When the aqueous reaction GeF₃-OSi(OH)₃ + F⁻ (Ge–O cleavage, Ge silicate cluster model) (1 M etchant, 3 more waters treated explicitly, associative channel) is calculated with ωB97M-V/SMD//B3LYP-D4 (remark: this method missed its lab check), the electronic energy of the fourth transition state relative to the separated reactants (Ge-O breaks) is -142.4 kJ/mol and the electronic energy of the product complex relative to the separated reactants is -169.7 kJ/mol.